First-principles data

* BiTe in Fm-3m: AM05 density of states within about 0.2 eV of the Fermi level 0.746 states/eV per atom, mean Fermi velocity 12.58 10⁵ m/s
* V3NbAl2N2 in P3m1, -3% (11-20) biaxial strain: r2SCAN density of states within about 0.2 eV of the Fermi level 0.525 states/eV per atom, mean in-plane stress, positive in tension -12.67 GPa
* Ca3Ga4Si2 in C2/m, +1% [100] uniaxial strain: GAM density of states within about 0.2 eV of the Fermi level 0.321 states/eV per atom
* Pt5Pd in P4/mmm: PET-OMat-S (machine-learned potential) shear modulus (Hill average) 43.59 GPa, Young's modulus (Hill average) 123.0 GPa, elastic constant C11 305.9 GPa, elastic constant C12 171.7 GPa, elastic constant C13 217.0 GPa, elastic constant C33 258.5 GPa
* Ti2Mo in C2/m: SevenNet-l3i5 (machine-learned potential) volume 16 Å³ per atom
* Hg2Zn2S3Te in R3m: Stillinger-Weber (force field) (remark: without LO-TO splitting) top optical phonon 443 cm⁻¹
* ordered W0.4Mo0.6N in P-6m2: TM density of states within about 0.2 eV of the Fermi level 0.595 states/eV per atom
* Pd7Ni3 in C2/m: LDA density of states within about 0.2 eV of the Fermi level 1.727 states/eV per atom, spin polarisation near the Fermi level -62.30 %, largest spin moment on one atom 0.850 μB
* CH4N2Se in P21212: HSE06+D3(BJ) calculated band gap 3.7 eV
* C2H6Br5SeTa in Cmc21: HSE06+D3(BJ) (remark: doubtful) mean electron mass 3.28 electron masses
* ordered Sc3Te0.5Se0.5 in Amm2: r2SCAN volume 22 Å³ per atom
* CuTa2W5 in Pm, at the lattice parameters of TiTa2W5: PBEsol density of states within about 0.2 eV of the Fermi level 0.557 states/eV per atom
* Al4N3As in Cm: MS-B86bl energy of formation -0.8 eV per atom
* MgCu2-type erbium dialuminide, +0.8% (001) biaxial strain: PBEsol largest spin moment on one atom 2.480 μB, mean in-plane stress, positive in tension 0.927 GPa [measured: unstrained ErAl2 (Fd-3m): ordered moment 8.8 μB (for Er, neutron diffraction)]
* La4SnPbGe4 in P4/m: WC density of states within about 0.2 eV of the Fermi level 0.470 states/eV per atom
* CSe2 in P42/mnm, at 2 GPa: HSE06+D3 (remark: doubtful) hole mass (harmonic mean over directions) 0.604 m_e
* Zr2MoSn2Se10 in P3m1: HSE06 calculated band gap 0.0 eV
* CaAg2SnS4 in I-42m: PBEsol volume 25 Å³ per atom
* AgBi2S3F in P21/m: rev-vdW-DF2 (remark: doubtful: it includes the strain energy of another functional's geometry) energy of formation -0.7 eV per atom
* Ir2Ta in Pnma: r2SCAN elastic Debye temperature 370.5 K
* NaScS2 in R-3m, -1.5% uniaxial strain along [11-20]: GLLB-SC calculated smallest direct gap 4.096 eV
* Sc5Ge3 in P63/mcm, +3% biaxial strain in the (0001) plane: LDA (remark: doubtful: the average over energy may be far from the value at the Fermi level itself, and can even change the other way) density of states within about 0.4 eV of the Fermi level 0.802 states/eV per atom
* ZrVS2Se2 in P-3m1, -2% (0001) biaxial strain: rev-vdW-DF2 volume 21 Å³ per atom
* YCo2Si2 in I4/mmm, at 20 GPa: r2SCAN volume 13 Å³ per atom